Calculated properties

KMgP in P4/nmm | r²SCAN | static k value 10